Q: What does r²SCAN+rVV10 give for Al2CuAgO4 (space group P-6m2, no. 187)?
A: The V/N is 10 Å³/atom.

Task: estimate the rVV10 result for TiZrHf2S4Se4 (space group C2/m, no. 12).
Answer: V/N 24 Å³/atom

Q: What does SevenNet-l3i5 (machine-learned potential) give for Zr2HfO6 (space group Cm, no. 8)?
A: The V/N is 14 Å³/atom.

Task: estimate the MACE-MPA-0 (machine-learned potential) result for Mg3TaN3 (space group Cmcm) (-1% biaxial strain in the (100) plane).
Answer: V/N 13 Å³/atom

Q: What does SevenNet-0 (machine-learned potential) give for InRbC2O6 (space group R-3, no. 148)?
A: The V/N is 15 Å³/atom.

Q: What does PBEsol give for ScTa5 (space group Cmmm)?
A: The V/N is 18 Å³/atom.

Task: estimate the r²SCAN result for In2LaRbCl6 (space group R3, no. 146).
Answer: V/N 36 Å³/atom

Q: What does HSE06 give for GaAlIn2Se4 (space group P1, no. 1)?
A: The V/N is 29 Å³/atom.

Task: estimate the r²SCAN result for NbZrN2 (space group Pmma, no. 51).
Answer: V/N 11 Å³/atom

Q: What does PET-MAD-S 1.6 (machine-learned potential) give for Ga5PAs2Sb2 (space group R3m, no. 160)?
A: The V/N is 25 Å³/atom.

Task: estimate the vdW-DF3-opt1 result for AlBN2 (space group Pmn21, no. 31) (under an applied pressure of 8 GPa).
Answer: V/N 8 Å³/atom

Task: estimate the PBEsol result for Sr4SbAs3H4 (space group Cm, no. 8).
Answer: V/N 22 Å³/atom

Task: estimate the r²SCAN result for Al2InNAs2 (space group P3m1, no. 156).
Answer: V/N 20 Å³/atom

Task: estimate the PBEsol result for GaZr2N (space group Cm, no. 8).
Answer: V/N 16 Å³/atom

Task: estimate the PET-OMat-S (machine-learned potential) result for Hg2MgTe3 (space group Imm2, no. 44) (under an applied pressure of 6 GPa).
Answer: V/N 32 Å³/atom

Q: What does SCAN give for NbHfC (space group R3m, no. 160)?
A: The V/N is 15 Å³/atom.

Q: What does r²SCAN+D3(BJ) give for Cs4H4TeS3 (space group Cm)?
A: The V/N is 29 Å³/atom.

Q: What does r²SCAN+rVV10 give for AuC2N3 (space group Cmcm, no. 63) ((001) in-plane biaxial strain of -2.4%)?
A: The V/N is 13 Å³/atom.

Task: estimate the LDA result for CoZrMg (space group Cmcm, no. 63) (under an applied pressure of 3 GPa).
Answer: V/N 17 Å³/atom

Q: What does r²SCAN give for Al3Fe3PtRu2Ti3 (space group Imm2, no. 44)?
A: The V/N is 13 Å³/atom.

Q: What does PET-OMAD-S (machine-learned potential) give for Ir4Ti3HfY2 (space group C222, no. 21) (uniaxial [100] strain of -1.6%)?
A: The V/N is 19 Å³/atom.

Task: estimate the r²SCAN result for NiIrW2 (space group Pmmm, no. 47).
Answer: V/N 14 Å³/atom

Task: estimate the r²SCAN result for In8Au3Ni (space group Pm-3m, no. 221).
Answer: V/N 23 Å³/atom

Q: What does PET-OMat-S (machine-learned potential) give for TaPtAl (space group F-43m)?
A: The V/N is 19 Å³/atom.

Task: estimate the N12 result for Hg2Cd3MgSe6 (space group P3m1, no. 156).
Answer: V/N 28 Å³/atom

Q: What does LDA give for Sn7Si (space group I-42m, no. 121)?
A: The V/N is 25 Å³/atom.

Q: What does rSCAN give for AlAuTi (space group I4mm, no. 107)?
A: The V/N is 16 Å³/atom.

Q: What does r²SCAN give for PbCdSn2Se4 (space group Pmmm)?
A: The V/N is 27 Å³/atom.

Q: What does r²SCAN give for AuRb4I3 (space group Cmmm, no. 65) (under an applied pressure of 2 GPa)?
A: The V/N is 43 Å³/atom.

Task: estimate the HSE06 result for Cd3Hg2S4Se (space group R3m, no. 160).
Answer: V/N 26 Å³/atom

Task: estimate the HSE06 result for Cu3S (space group Cmcm, no. 63) (remark: doubtful: it relaxed to a cell whose proportions differ from the given one's by over 8%).
Answer: V/N 14 Å³/atom

Q: What does HSE06+D3(BJ) give for Nb2PdS4Se2 (space group C2/m, no. 12)?
A: The V/N is 19 Å³/atom.